Simulation summary

When Ge replacing As ($\mathrm{Ge_{As}}$) in As1 In1 S4 (space group I$\bar{4}$) (1 in 5) is calculated with r2SCAN, the substitution energy is 0.19 eV.
When Ba1 Ga6 Mg2(100) (space group Immm) (8.6 Å film) is calculated with r2SCAN (remark: doubtful), the density of states within about 0.2 eV of the Fermi level is 0.321 states/eV per atom.
We ran PBEsol on a neutral Cu monovacancy ($\mathrm{V_{Cu}}$) (6-fold site) in copper iron selenide (space group P$\bar{4}$2m) (32-atom cell, from the pure elements) and found that its formation energy is 0.49 eV.
When a thin film exposing the (110) face of N5 Sc1 Zr4 (about 10 Å thick ({210} on the underlying cubic axes), with O for the outermost N) is calculated with r2SCAN, the work function is 2.65 eV.
When Te substituting for Ge in beta-Ge3N4 (space group P63/m) (1 in 12) is calculated with PBEsol, the theoretical widest gap near the Fermi level is 1.018 eV and the theoretical gap between filled and empty levels is 1.018 eV.
When Cu1 Rh4 Zr5(110) (space group P4/mmm) (4.6 Å film) is calculated with PBEsol, the work function is 3.83 eV.
When a neutral Ti monovacancy ($\mathrm{V_{Ti}}$) in Cu3 S4 Ti1 (space group P$\bar{4}$3m) (32-atom cell) is calculated with GAM, the density of states within about 0.4 eV of the Fermi level is 0.678 states/eV per atom.
When neutral Cu on the La site ($\mathrm{Cu_{La}}$) in Cu1 La1 Sr1 Te3 (space group P$\bar{1}$) (36-atom cell) is calculated with r2SCAN+D3(BJ) (remark: doubtful: the moment doesn't fit the electron count, so bands are partly filled on this k-mesh), the theoretical widest gap near the Fermi level is 0.755 eV and the theoretical gap between filled and empty levels is 0.000 eV.
When Al replacing Sn ($\mathrm{Al_{Sn}}$) in Mo1 Re1 S8 Sn2 (space group P$\bar{6}$m2) (25% Al) is calculated with r2SCAN+D3(BJ), the density of states within about 0.4 eV of the Fermi level is 0.306 states/eV per atom.
When Cu1 Mn1 Zr2 (space group P4/mmm) is calculated with PET-OMat-S (machine-learned potential), the volume is 16.9 Å³ per atom.
We ran HSE06 on neutral Al on the In site ($\mathrm{Al_{In}}$) (next to 4 Sb) in Al3 In3 P2 Sb4 (space group P1) (24-atom cell, from the pure elements) (remark: doubtful: it includes the strain energy of another functional's geometry) and found that its formation energy is -0.40 eV.
We ran PBEsol+D3(BJ)-ATM on Cu2 P2 U1(11$\bar{2}$0) (space group P$\bar{3}$m1) (7.7 Å film) (remark: doubtful: it includes the strain energy of another functional's geometry) and found that its surface energy is 1.95 J/m².
When RuBiAs (space group P21/c) is calculated with r2SCAN, the volume is 21.2 Å³ per atom.
When Co1 Ir1 Sc1 Sn1 (space group F$\bar{4}$3m) is calculated with SevenNet-l3i5 (machine-learned potential), the formation energy is -0.55 eV per atom.
When a neutral Si monovacancy ($\mathrm{V_{Si}}$) (site 4 of 5) in Si5 Sn7 (space group Pm) (24-atom cell, Si-rich) is calculated with LDA (remark: doubtful: it includes the strain energy of another functional's geometry), the formation energy is 1.63 eV.
We ran BEEF-vdW on Mg substituting for Ni in B2 NiAl (space group Pm-3m) (1 in 16) and found that its density of states within about 0.4 eV of the Fermi level is 0.421 states/eV per atom.
We ran LDA on GeGaSbSe (space group P3m1) (remark: doubtful: it relaxed to a cell whose proportions differ from the given one's by over 8%) and found that its shear modulus (Hill average) is 20.96 GPa, its Young's modulus (Hill average) is 52.16 GPa, its elastic constant C11 is 99.16 GPa, its elastic constant C12 is 24.04 GPa, its elastic constant C13 is 24.38 GPa and its elastic constant C33 is 26.88 GPa.
We ran PET-OMat-S (machine-learned potential) on Bi1 Rh1 Sr1 (space group P2$_1$/m) (remark: without LO-TO splitting) and found that its highest zone-center phonon frequency is 199 cm⁻¹.
When Al3 Co1 Ru2(100) (space group P4/nmm) (8.3 Å film) is calculated with PBEsol, the density of states within about 0.2 eV of the Fermi level is 0.957 states/eV per atom.
When a neutral Si interstitial in Ga3SiCN3 (space group Pm) (32-atom cell) is calculated with DSH, the theoretical widest gap near the Fermi level is 1.815 eV and the theoretical gap between filled and empty levels is 1.815 eV.
When the (100) surface of CoVS3 (space group P21/m) (11.6 Å film) is calculated with HSE06, the theoretical band gap is 0.00 eV.
When W replacing Ti ($\mathrm{W_{Ti}}$) in L21 TiCo$_2$Al (25% W) is calculated with r2SCAN, the density of states within about 0.4 eV of the Fermi level is 0.316 states/eV per atom, the spin polarisation near the Fermi level is 89.65 %, the net spin moment of the cell is 6 μB and the largest spin moment on one atom is 1.010 μB.
When Ta replacing Sc ($\mathrm{Ta_{Sc}}$) in B1 scandium monoselenide (1 in 16) is calculated with rev-vdW-DF2, the density of states within about 0.4 eV of the Fermi level is 0.628 states/eV per atom.
We ran PBEsol on Te replacing Hg ($\mathrm{Te_{Hg}}$) in β-mercury sulfide (space group F$\bar{4}$3m) (1 in 16) and found that its theoretical gap between filled and empty levels is 0.000 eV.